Computed values

Compound	Symmetry	Case	Method	Remark	Result
Y4As3N	No. 221	-	HSE	doubtful: the cell and its end members may not have kept one structure	energy of mixing ΔE_mix (reference states: YN and YAs, both in space group Fm-3m) 324.0 meV/atom
V2Co	No. 140	-	BEEF-vdW	-	elastic constant C33 356.9 GPa; elastic constant C44 67.30 GPa; νH 0.358; polycrystalline longitudinal sound velocity 6.415 km/s; transverse sound velocity vt of the polycrystalline aggregate 3.013 km/s; Debye temperature from elastic wave velocities 432.8 K
BaBeSiO4	Cm	-	HSE06+BSE	-	binding energy of the lowest Q = 0 exciton 0.706 eV; n(589 nm) with excitonic effects 1.785
ZnIn4P4S	No. 160	-	GGA-PBEsol	without LO-TO splitting	highest Γ-point phonon frequency 354 cm⁻¹
Al4PAs2Sb	No. 82	-	r²SCAN	-	theoretical bandgap energy 1.39 eV
BeZnSn2As4	No. 82	-	r²SCAN	-	CBM effective mass 0.07 m₀
In5GaAs2Sb4	No. 5	+4.5% biaxial strain in the (001) plane	GGA-PBEsol	without LO-TO splitting	highest Γ-point phonon frequency 200 cm⁻¹
AlNbO4 (aluminium niobate)	No. 13	-	mBJ	-	CBM effective mass 1.71 m₀
TiNb2Ga	P4/mmm	-	r²SCAN+SOC	doubtful	average band velocity magnitude at EF 2.803 10⁵ m/s
PdNiCuIn	No. 119	-	HSE	-	formation energy from the elements -0.32 eV/atom
Ca4AsSe2Cl	I4/mmm	-	GGA-PBEsol	doubtful	εs 13.2
Cs2TeS2	No. 36	-	PET-OMat-S (machine-learned potential)	-	Voigt–Reuss–Hill shear modulus 5.71 GPa; Young's modulus E in the Hill approximation 14.86 GPa; νH 0.301; polycrystalline longitudinal sound velocity 2.270 km/s; transverse sound velocity vt of the polycrystalline aggregate 1.211 km/s; Debye temperature from elastic wave velocities 118.8 K
NiPtCuAl	Pmmm	on the lattice of AgPtCuAl	r²SCAN	-	average nearest-neighbor distance 2.640 Å; average Ni-site bond length (12 nearest neighbors) 2.739 Å
La4O4TeS	No. 65	-	GGA-PBEsol	-	bulk modulus K 75 GPa
HfZr2SiC4	No. 156	-0.75% biaxial strain in the (11-20) plane	r²SCAN	-	strain perpendicular to the (11-20) plane 0.747 %
In4NSbPAs	No. 8	+0.75% uniaxial strain along [010]	r²SCAN	-	minimum optical phonon frequency ω_min at the Γ point (imaginary modes negative) 41.28 cm⁻¹
MoTa2V3C3	No. 156	-	r²SCAN	-	ρ 9.852 g/cm^3; average nearest-neighbor distance 2.076 Å; lattice parameter a 2.998 Å; c 14.00 Å; average Mo-site bond length (3 nearest neighbors) 2.118 Å
MnIrTe	No. 216	-	LDA+SOC	-	magnetic moment per atom 1.32 μB per atom
Na3LiSr2O4	No. 8	-	r²SCAN	-	formation energy from the elements -2.05 eV/atom
SrCaAuAl	No. 38	-	r²SCAN	-	electron-phonon mass enhancement parameter λ 0.519; 300 K electron mean free path 4.636 nm
Sr2TiPbO6	C2/m	-	GGA-PBEsol	-	CBM effective mass 0.39 m₀
Cd6S5Se	No. 25	-	Stillinger-Weber (force field)	-	Voigt–Reuss–Hill shear modulus 39.64 GPa; Young's modulus E in the Hill approximation 97.39 GPa; νH 0.228; polycrystalline longitudinal sound velocity 4.746 km/s; transverse sound velocity vt of the polycrystalline aggregate 2.816 km/s; Debye temperature from elastic wave velocities 316.3 K
MgHgZn2Te3Se	Cm	-	r²SCAN	-	orientationally averaged effective hole mass (harmonic average) 0.266 m₀; highest Γ-point phonon frequency of the simulation cell 287.1 cm⁻¹; energy of mixing ΔE_mix (reference states: MgHgZn2Se4 and MgHgZn2Te4, both in space group I-42m) 8.681 meV/atom
NaFeTiS4	Cm	at 2.5 GPa	HSE	-	magnetic moment per atom 0.14 μB per atom